{"formula": "a-Al2O3 with a crystalline IrW metal gate, with 2 interfacial O atoms per nm²", "xc": "DFT-r2SCAN", "remark": "a learned potential made the glass; this method failed its lab check", "gate electrode EWF [eV]": 5.122}
{"formula": "crystalline Mo3NbN4 on amorphous HfO2 with 7 O/nm² between them", "xc": "DFT-r2SCAN", "remark": "a learned potential made the glass; this method failed its lab check", "gate electrode EWF [eV]": 5.455}
{"formula": "crystalline Zr3WC4 on amorphous HfO2 with 4.5 O/nm² between them", "xc": "DFT-r2SCAN", "remark": "a learned potential made the glass; this method failed its lab check", "gate electrode EWF [eV]": 3.708}
{"formula": "a-HfO2 with a V3W metal gate", "xc": "DFT-r2SCAN", "remark": "a learned potential made the glass; this method failed a lab check: effective work function on HfO₂", "gate electrode EWF [eV]": 3.695}
{"formula": "a-HfO2 with a V3Ta metal gate", "xc": "DFT-r2SCAN", "remark": "a learned potential made the glass; this method failed a lab check: effective work function on HfO₂", "gate electrode EWF [eV]": 3.740}
{"formula": "a-HfO2 with a crystalline Zr3MoC4 metal gate, with 4.5 interfacial O atoms per nm²", "xc": "DFT-r2SCAN", "remark": "a learned potential made the glass; this method failed its lab check", "gate electrode EWF [eV]": 3.579}
{"formula": "a-SiO2 with a V3Sr metal gate", "xc": "DFT-r2SCAN", "remark": "a learned potential made the glass", "gate electrode EWF [eV]": 2.881, "work function of the separated electrode [eV]": 2.448, "unrelaxed interfacial separation energy per unit area [J/m^2]": 2.382}
{"formula": "a-Al2O3 with a Tl3Ti metal gate", "xc": "DFT-r2SCAN", "remark": "a learned potential made the glass; this method failed a lab check: effective work function on HfO₂", "gate electrode EWF [eV]": 3.900}
{"formula": "a-ZrO2 with an IrZr metal gate", "xc": "DFT-r2SCAN", "remark": "a learned potential made the glass; this method failed a lab check: effective work function on HfO₂", "gate electrode EWF [eV]": 3.856}
{"formula": "a-ZrO2 with a crystalline Hf3WN4 metal gate, with 2 interfacial O atoms per nm²", "xc": "DFT-r2SCAN", "remark": "a learned potential made the glass; this method failed its lab check", "gate electrode EWF [eV]": 3.587}
{"formula": "a-ZrO2 with a crystalline V3Ti metal gate, with 2 interfacial O atoms per nm²", "xc": "DFT-r2SCAN", "remark": "a learned potential made the glass; this method failed its lab check", "gate electrode EWF [eV]": 3.857}
{"formula": "a-Al2O3 with an OsY metal gate", "xc": "DFT-r2SCAN", "remark": "a learned potential made the glass; this method failed a lab check: effective work function on HfO₂", "gate electrode EWF [eV]": 3.345}
{"formula": "a-ZrO2 with a crystalline TaTiN2 metal gate, with 4.5 interfacial O atoms per nm²", "xc": "DFT-r2SCAN", "remark": "a learned potential made the glass; this method failed its lab check", "gate electrode EWF [eV]": 4.459}
{"formula": "a-Al2O3 with a Ru3Ca metal gate", "xc": "DFT-r2SCAN", "remark": "a learned potential made the glass; this method failed a lab check: effective work function on HfO₂", "gate electrode EWF [eV]": 3.395}
{"formula": "a-SiO2 with a Zr3Hf metal gate", "xc": "DFT-r2SCAN", "remark": "a learned potential made the glass", "gate electrode EWF [eV]": 3.762, "work function of the separated electrode [eV]": 3.406, "unrelaxed interfacial separation energy per unit area [J/m^2]": 3.387}
{"formula": "a-ZrO2 with a largely disordered RuSc metal gate", "xc": "DFT-r2SCAN", "remark": "a learned potential made the glass; this method failed its lab check", "gate electrode EWF [eV]": 3.601}
{"formula": "a-ZrO2 with a Be3In metal gate", "xc": "DFT-r2SCAN", "remark": "a learned potential made the glass; this method failed a lab check: effective work function on HfO₂", "gate electrode EWF [eV]": 3.688}
{"formula": "a-ZrO2 with a crystalline Cr metal gate", "xc": "DFT-r2SCAN", "remark": "a learned potential made the glass; this method failed its lab check", "gate electrode EWF [eV]": 3.868}
{"formula": "a-ZrO2 with a crystalline Ti3V metal gate, with 7 interfacial O atoms per nm²", "xc": "DFT-r2SCAN", "remark": "a learned potential made the glass; this method failed its lab check", "gate electrode EWF [eV]": 3.529}
{"formula": "a-HfSiO4 with a RhTl metal gate", "xc": "DFT-r2SCAN", "remark": "a learned potential made the glass; this method failed a lab check: effective work function on HfO₂", "gate electrode EWF [eV]": 4.112}
{"formula": "a-Al2O3 with a crystalline MoWN2 metal gate, with 2 interfacial O atoms per nm²", "xc": "DFT-r2SCAN", "remark": "a learned potential made the glass; this method failed its lab check", "gate electrode EWF [eV]": 4.450}
{"formula": "a-HfSiO4 with a largely disordered Lu3Ir metal gate, with 2 interfacial O atoms per nm²", "xc": "DFT-r2SCAN", "remark": "a learned potential made the glass; this method failed its lab check", "gate electrode EWF [eV]": 3.618}
{"formula": "a-ZrO2 with a La3Fe metal gate", "xc": "DFT-r2SCAN", "remark": "a learned potential made the glass; this method failed a lab check: effective work function on HfO₂", "gate electrode EWF [eV]": 3.565}
{"formula": "a-HfSiO4 with a HfTa metal gate", "xc": "DFT-r2SCAN", "remark": "a learned potential made the glass; this method failed a lab check: effective work function on HfO₂", "gate electrode EWF [eV]": 3.889}
{"formula": "a-Al2O3 with a Mo3Nb metal gate", "xc": "DFT-r2SCAN", "remark": "a learned potential made the glass; this method failed a lab check: effective work function on HfO₂", "gate electrode EWF [eV]": 4.038}
{"formula": "a-ZrO2 with a Sn3Co metal gate", "xc": "DFT-r2SCAN", "remark": "a learned potential made the glass; this method failed a lab check: effective work function on HfO₂", "gate electrode EWF [eV]": 4.220}
{"formula": "a-Al2O3 with a largely disordered Al3Ir metal gate, with 2 interfacial O atoms per nm²", "xc": "DFT-r2SCAN", "remark": "a learned potential made the glass; this method failed its lab check", "gate electrode EWF [eV]": 3.650}
{"formula": "a-ZrO2 with a crystalline Hf3Au metal gate", "xc": "DFT-r2SCAN", "remark": "a learned potential made the glass; this method failed its lab check", "gate electrode EWF [eV]": 3.742}
{"formula": "a-HfO2 with an Os3Ru metal gate", "xc": "DFT-r2SCAN", "remark": "a learned potential made the glass; this method failed a lab check: effective work function on HfO₂", "gate electrode EWF [eV]": 4.433}
{"formula": "NiTa on amorphous ZrO2", "xc": "DFT-r2SCAN", "remark": "a learned potential made the glass; this method failed a lab check: effective work function on HfO₂", "gate electrode EWF [eV]": 3.976}
{"formula": "a-HfO2 with a W3Ta metal gate", "xc": "DFT-r2SCAN", "remark": "a learned potential made the glass; this method failed a lab check: effective work function on HfO₂", "gate electrode EWF [eV]": 3.810}
{"formula": "a-HfSiO4 with a crystalline Ir3Al metal gate", "xc": "DFT-r2SCAN", "remark": "a learned potential made the glass; this method failed its lab check", "gate electrode EWF [eV]": 4.976}